near-interface V_Ga, fully strained (pseudomorphic) In₀.₅Ga₀.₅As on InP(001) (2.3 Å into the In0.5Ga0.5As from interface 1, at a site bonded to 4 As, Fermi level at the VBM of In0.5Ga0.5As, against α-Ga) was studied in HSE (remark: one site in one model; a hybrid's energy for a metal is a doubtful reference; not checked against measurements), where its formation energy, charge state -2 equals 4.28 eV and its formation energy, charge state -3 equals 4.85 eV. the gas-phase ligand exchange SiHCl3 + Ga(CH3)3 → SiCl3CH3 + GaH(CH3)2 was studied in transition-state theory with Eckart tunneling on r2SCAN-D4//ωB97X-D3(BJ) (remark: not checked against measurements), where its log10 k_HPL at 100 °C (k in cm³/molecule/s) equals -27.5, its log10 k_HPL at 200 °C (k in cm³/molecule/s) equals -24.9, its log10 k_HPL at 300 °C (k in cm³/molecule/s) equals -23.2 and its log10 k_HPL at 400 °C (k in cm³/molecule/s) equals -22.0. tetragonal (P42/nmc) Hf₀.₅Zr₀.₅O₂ co-doped with 6.25 at.% Y and 3.12 at.% W (cation basis) (stress-free, Zr₁₅Hf₁₄Y₂WO₆₄ SQS supercell, one configuration) was studied in r2SCAN+rVV10 (remark: this method missed its lab check), where its energy relative to the polar orthorhombic Pca2_1 phase equals 28.1 meV per formula unit. the (43-74) twin boundary of TaN with the WC structure was studied in LDA + Landauer transport (remark: the same calculation in r2SCAN missed its lab check on pure metals' clean boundaries; a lower structure may exist; sensitive to the cell, as the crystal has few channels; its magnetic state is unsure), where its RA equals 23.3 fΩ m², its average probability of electron reflection equals 50.7 % and its Landauer conductance per unit cross-sectional area equals 0.02171 ×10¹⁵ S/m². the second intermediate in the aqueous cleavage of the Si-Si bond of Si(SiH3)(OH)2-SiH3 (a cluster model of silicon) by F⁻ (1 further explicit water, etchant at 1 mol/L, associative path; at this point: with the bond broken and a new group on the center) was studied in B3LYP-D4/C-PCM, where its interatomic distance r(Si-Si) for the bond to the departing group equals 4.497 Å, its internuclear separation R(Si–F) of the new bond equals 1.636 Å and its new bond–leaving group bond angle equals 90 °. Within r2SCAN-D4//ωB97X-D3(BJ), the Mn(CF₃)(CO)₄ + CO dissociation channel of the isolated Mn(CF₃)(CO)₅ molecule (remark: not checked against measurements) is found to have a BDE at 0 K of 1.67 eV. Within r²SCAN, Hf at the coincidence interface of Ru(0001) with β-Si3N4(0001) (one solute atom per 1.58 nm², matched at 25:3 surface cells, rotated by 30°, Si3N4 strained by 2.6% and 2.6%) (remark: not checked against measurements; an idealized interface, with no sites tried inside the Si3N4; the fracture surfaces are metastable) is found to have a surface segregation energy, substitutional solute in bulk Ru to the Ru fracture surface, negative if bound of -1.25 eV. An O atom (bonded to 3 In and 1 Zn; to 3 In without the defect; 2.82 Å from the defect) at interstitial H (charge -1; as H on metal; nearest metals Zn at 1.7 Å, In at 1.8 Å, Ga at 2.8 Å, In at 3.3 Å and In at 3.4 Å) in amorphous In-Ga-Zn oxide (In:Ga:Zn = 4:1:1) was studied in LAK on r2SCAN geometries (remark: such values missed their lab check; a learned potential made the glass; usually not the lowest form at this charge), where its C_Q(¹⁷O) equals 2.74 MHz. Within DD-PBE0 on HSE06 geometries, a Mg–O defect pair (MgAl–ON) in wurtzite AlN (P6₃mc, no. 186) (charge +1, spin 1/2, about Cs symmetry, nucleus: Al with 4 N at 1.87 to 1.91 Å, 1.91 Å from the atom with the most spin, mean of 2 alike) is found to have a ²⁷Al quadrupolar coupling constant of 5.69 MHz and a net unpaired spin inside the atomic Voronoi polyhedron of -0.005 electrons. Within HSE06 on r2SCAN geometries, a Ga atom (bonded to 4 O; 3.90 Å from the defect) at interstitial H (charge -1; as a hydroxyl; nearest metals Ga at 2.6 Å, Ga at 2.6 Å, Ga at 2.7 Å, Ga at 2.8 Å and Ga at 3.0 Å) in amorphous In-Ga mixed oxide with a molar In-to-Ga ratio of 1:5 (remark: such values missed their lab check; a learned potential made the glass; metals trap two of the electrons, and in HSE06 such forms are almost never as stable as charge +1; includes a lasting rearrangement of the glass; the sign means little, as η is near 1) is found to have a C_Q(⁷¹Ga) of 19.9 MHz. Within r²SCAN, an In atom (bonded to 6 O at 2.09 to 2.27 Å) in amorphous In-Zn oxide (In:Zn = 1:1) (defect-free, quenched sample 7) (remark: such values missed their lab check, which had only other elements; a learned potential made the glass) is found to have an indium-115 quadrupolar coupling C_Q of 163 MHz and an electric-field-gradient (EFG) asymmetry η of 0.34. the first activated complex formed as HCl splits the gallium–nitrogen bond of Ga(OH)F(H₂O)-NHGa(OH)₂(H₂O) (a cluster mimicking GaN) in aqueous solution (3 further explicit waters, etchant at 1 mol/L, its parts already together, a path on which the metal first binds the new group; at this point: Ga-Cl forms) was studied in B3LYP-D4/C-PCM, where its internuclear distance of the scissile Ga–N bond to the leaving group equals 1.950 Å, its magnitude of the imaginary vibrational frequency equals 51 cm⁻¹, its bond-forming Ga–Cl distance equals 3.023 Å and its angle of the bond being formed to the leaving-group bond equals 81 °. The band of the antisymmetric Hf-O stretch of O bonded to two Hf and Mo (mixed with the skeletal bend at Mo bonded to Cl and five O; skeletal bend at Hf bonded to seven O; one mode per cell) at the reacting site after the step O-H* + MoO2Cl2 → O-MoO2Cl* + HCl on hydroxylated monoclinic HfO2(001), with 7.6 bridging OH per nm² (1.1 nm² cell) was studied in rev-vdW-DF2 (remark: not checked against measurements; the product may have lower forms; less sure, as it couples to atoms that were held), where its IR intensity per cell with the field normal to the surface equals 42 km/mol. Within rev-vdW-DF2, Al-terminated NiAl(100) with one Ni atom 1.4 Å below the surface replaced by Zn (remark: this method missed its lab check on pure metals) is found to have a seg. energy (ref. like site at depth 4.3 Å, negative favors this site) of -0.07 eV. The P vacancy at the P-core 30° Shockley partial in InP (F-43m, no. 216) (Burgers vector 1/6⟨112⟩, line along ⟨110⟩, glide plane (111), core structure: glide set, with its core atoms paired along the line, one defect per 16.7 Å of line) was studied in HSE06 on r2SCAN geometries (remark: the same calculation in r2SCAN missed its lab check in Si; includes the potential of a charged line, which depends on the cell), where its Eb to the dislocation (Eb > 0 attractive), EF at midgap, q_core = -1, q_bulk = +1 equals 0.94 eV, its Eb to the dislocation (q = +1, Eb > 0 attractive) equals 0.79 eV and its Eb to the dislocation (q = -1, Eb > 0 attractive) equals 1.72 eV. Within a mean-field microkinetic model on rev-vdW-DF2 (worse than guessing on published processes), thermal ALD of Ni on Ni(111) from Ni(Me-amd)2, then HCOOH (doses: 10 Pa for 2 s then 100 Pa for 10 s, with 5 s purges, Me-amd: N,N'-dimethylacetamidinate) (remark: this model missed its lab check; may miss an oxide, with no Hubbard U; the model has no sink for the precursor's carbon, so any that stays limits growth; self-limited growth) is found to have a net Ni GPC at 400 °C of 3.3 atoms/nm². Within r2SCAN ΔSCF, a Ga atom (neighbours O at 1.82, 1.83, 1.87 and 1.89 Å; nearest metal Zn at 2.63 Å) in amorphous Ga-Zn mixed oxide with a molar Ga-to-Zn ratio of 1:5 (quenched structure 5, no defects) (remark: not checked against measurements; a learned potential made the glass) is found to have a Ga 2p XPS binding energy shift vs. the mean over Ga atoms in the defect-free film of 0.04 eV. A substitutional Ag impurity at the Ti site (AgTi) in antiferrodistortive TiSrO₃ (charge -1, spin 1, about C1 symmetry, nucleus: O with 2 Ti at 1.93 to 1.98 Å and 2 Sr at 2.61 to 2.67 Å, 5.85 Å from the atom with the most spin, mean of 2 alike) was studied in PBEsol on HSE06 geometries (remark: some of the distortion may be the host's own), where its a_iso(¹⁷O) equals -3.14 MHz, its anisotropic ¹⁷O hyperfine coupling constant b (A∥ = a + 2b) equals -1.27 MHz, its electric quadrupole interaction constant eQV_zz/h of O-17 equals -0.64 MHz and its net unpaired spin inside the atomic Voronoi polyhedron equals 0.016 electrons. Within HSE06-D3(BJ)//r2SCAN+rVV10 with a ωB97M-V cluster correction, the reaction O-SiH2(NMe2)* + NH3 → O-SiH2(NH2)* + HNMe2 (co-reactant's ligand exchange; following O-H* + SiH2(NMe2)2 → O-SiH2(NMe2)* + HNMe2; the grafted Si is bonded to one O of the surface) on α-cristobalite SiO₂(101) with a single-silanol surface concentration of 4.9 × 10¹⁴ cm⁻² (cell area 1.63 nm²) (remark: not checked against measurements) is found to have an E(pre-reaction complex) − E(surface) − E(gas-phase reactant) of -0.59 eV, an E_rxn (non-interacting reactants to non-interacting products) of 0.13 eV, a relative energy of the adsorbed product state before desorption (separated reactants = 0) of -0.30 eV and a ΔE_des (gaseous product) of 0.43 eV. Within HSE06-D3(BJ)//r2SCAN+rVV10, a neutral Te atom on Si's site in clean As-terminated Si(001)-(2×1) (2.36 nm² supercell) (remark: r2SCAN+rVV10 missed its lab check; its electronic state is in doubt) is found to have a segregation energy from layer 9 to layer 4 (beneath a dimer row), negative if favorable of 0.08 eV. Within HSE06 on r2SCAN geometries, a Ga atom (neighbours O at 1.87, 1.92, 1.96 and 2.01 Å; nearest metal Zn at 2.76 Å; 2.02 Å from the defect) with the most spin in its sphere at an O vacancy with one H 2.6 Å away (charge 0; as H on metal; the missing O was bonded to 1 Ga and 3 Zn; the metals nearest to the vacant site are Ga at 2.0 Å, Zn at 2.3 Å, Zn at 2.6 Å, Zn at 2.8 Å and Zn at 3.3 Å) in low-density a-InGaZnO₄ model with ρ = 5.53 g·cm⁻³ (remark: a learned potential made the glass; the structure isn't a minimum in HSE06; it may ionize in a larger cell; this form is never the stable one in HSE06) is found to have a spin-up minus spin-down s-electron count in the atomic PAW sphere of 0.077 electrons, a p-orbital spin population in the atom's PAW sphere of 0.060 electrons and an atomic d spin population ρd within the PAW radius of 0.010 electrons. adsorbed Ir(PF₃)₄ on Ir(111) with preadsorbed O at 5.0 atoms/nm² (supercell area of 1.61 nm²) was studied in optB88-vdW//rev-vdW-DF2 (remark: the same calculation in rev-vdW-DF2 missed its lab check on clean surfaces; a pose with a barely broken bond is lower; an adsorbed state may be short-lived), where its energy of formation from Ir(s), HF(g), PH₃(g) and H₂(g) equals -8.31 eV and its ΔE_ads relative to the clean surface (positive = weaker adsorption) equals 1.08 eV. Within binary-encounter-Bethe (BEB) theory on G0W0 levels//ωB97X-D3(BJ), gaseous Mg(NH2)(OtBu) (name: amido(tert-butoxo)magnesium) (remark: not checked against measurements) is found to have an electron energy at the ionization cross section maximum of 72 eV. Within rev-vdW-DF2, Cl loss from WOCl₄* to give WOCl₃* and Cl* on the Si-terminated (112) facet of tetragonal-phase WSi₂ already carrying 12.1 O adatoms per nm² (supercell area of 1.24 nm²) (remark: the barrier may be far too high, as the path may not begin at the reactant's lowest pose; the surface itself rearranges; the layer rearranges into a higher form than its reference, and a lower one may exist; may include a further rebuilding of the surface; a lower path, on which other bonds change too, may exist) is found to have a length of the breaking W-Cl bond in the transition state of 2.62 Å, a magnitude of the imaginary frequency at the transition state in the rigid-slab approximation of 52 cm⁻¹, a net Bader charge of the adsorbate at the transition state of -1.45 e and a ΔE_ZPE‡ for the forward reaction of 0.00 eV. Within r2SCAN on HSE06 geometries, a Mg–Mg defect pair (MgGa–MgGa) in β-Ga₂O₃ (C2/m, no. 12) (charge 0, spin 1, on the Ga site with 4 O at a mean 1.84 Å and the Ga site with 6 O at a mean 2.00 Å, about C1 symmetry, nucleus: O with 2 Ga at 1.90 to 2.05 Å and 1 Mg at 1.99 Å, 3.17 Å from the atom with the most spin) is found to have an electric quadrupole interaction constant eQV_zz/h of O-17 of -8.17 MHz and a net unpaired spin inside the atomic Voronoi polyhedron of 0.617 electrons. Sb on La's site in hexagonal La2O3 (P-3m1) (net spin 0 μB at charge +2 and 1 μB at charge +1, in a metastable form at charge +1) was studied in HSE (remark: one charge is never the lowest (negative U); one vibration describes it poorly; such barriers missed their lab check, and real ones can be far lower), where its electron capture barrier from Marcus theory (initial charge state +2) equals 0.00 eV. Within r2SCAN-D4/SMD//B3LYP-D4 with 12 explicit outer waters, the aqueous half-reaction [MoO2F(OH)(H2O)2] + e⁻ ⇌ [MoOF(OH)3(H2O)]⁻ (remark: the method's mean absolute error on like measurements is 0.30 V) is found to have a standard reduction potential vs. SHE of -0.39 V. Within r2SCAN+rVV10, a substitutional Zr impurity at the Sb site (ZrSb) in BiSbTe₃ (P2/m, no. 10) (ordered alloy) is found to have a minimum Zr–Te interatomic distance in charge state +1 of 2.94 Å and a zirconium displacement from the lattice site in the +1 charge state of 0.14 Å. H at an interstitial site in amorphous In-Sc oxide (In:Sc = 5:1 at. ratio) (site mean) was studied in HISS (remark: a learned potential made the glass; not checked against measurements; in r2SCAN it would probably ionise first at some sites), where its minimum single-hop migration barrier of H among metal sites, q = -1 equals 0.81 eV. the reaction ZrCl4(g) + 2 SiCl4(g) + 6 H2(g) → ZrSi2(s) + 12 HCl(g) was studied in rev-vdW-DF2 (remark: this method missed its lab check, putting depositions too far uphill), where its E_elec(products) − E_elec(reactants) equals 9.38 eV, its reaction free energy at 200 °C with each gas at 1 bar equals 7.16 eV, its reaction free energy at 300 °C with each gas at 1 bar equals 6.69 eV and its reaction free energy at 400 °C with each gas at 1 bar equals 6.23 eV. Within r2SCAN ΔSCF on HSE06 geometries, an O atom (bonded to 1 H at 0.96 Å, 1 Zn at 1.92 Å and 1 In at 2.19 Å; bonded to the added H; 5.9 Å into the amorphous InGaZn4O7 from the interface) at Sn on Zn's site with added H (charge +1; 6.2 Å into the amorphous InGaZn4O7 from the interface) in a stack of bilayer of a-Al₂O₃ on top of a-InGaZn₄O₇ (remark: atoms' shifts narrowly missed their lab check; one small model of the interface; includes a wider rearrangement of the stack) is found to have an O 1s CLS vs. mean BE inside defect-free a-InGaZn₄O₇ of 1.79 eV. An O atom (bonded to 3 In and 1 Ga; 3.34 Å from the defect) at interstitial H (charge +1; as a hydroxyl; nearest metals In at 2.6 Å, In at 2.6 Å, In at 3.0 Å, In at 3.4 Å and In at 3.4 Å) in amorphous In-Ga mixed oxide with a molar In-to-Ga ratio of 1:1 was studied in r²SCAN (remark: not checked against measurements; a learned potential made the glass; without the cell's charged background, about 0.2 eV higher per unit of positive charge; with the core hole its sign may differ), where its initial-state O 1s core-level binding energy shift relative to the O average in the defect-free film equals -0.03 eV and its ΔEB(O 1s, initial state) with respect to the same site in the defect-free cell equals -0.08 eV.